{"compound": "4H-SiC", "space_group": "P63mc, no. 186", "system": "fluorine at an interstitial site paired with a magnesium-for-silicon substitution, at a hexagonal (h) Si lattice site, total spin moment 1 μB in the -2 charge state and 0 μB in the -3 charge state", "method": "HISS", "remark": "one charge is never the lowest (negative U); the pair isn't bound at some charges; such values missed their lab check", "FWHM at 0 K of the luminescence from hole capture by a centre of charge -3 [eV]": 0.46}